Computed values

polar orthorhombic hafnium(IV) oxide (space group Pca2_1, orthorhombic), B dopant on a Hf site
functional: r2SCAN with HSE06 band edges
remark: the carriers may be the host's own; a charge may not be stable; the host's gap may be too narrow; the carriers probably lie mostly on the host's atoms; this method missed its lab check
ε(3+/2+) − Ev: 0.56 eV
Ec − ε(3+/2+): 5.52 eV
ε(2+/1+) − Ev: 0.68 eV
Ec − ε(2+/1+): 5.40 eV